Simulation summary

- InGaZnO₄ in the amorphous phase, O atom (bonded to 1 In, 1 Ga and 1 Zn; 2.75 Å from the defect) at interstitial H (charge -1; as H on metal; nearest metals Zn at 1.6 Å, In at 2.1 Å, Zn at 2.8 Å, In at 3.0 Å and Ga at 3.3 Å): HSE06 on r2SCAN geometries (remark: such values missed their lab check; a learned potential made the glass; usually not the lowest form at this charge) C_Q (e²qQ/h) of ¹⁷O 5.55 MHz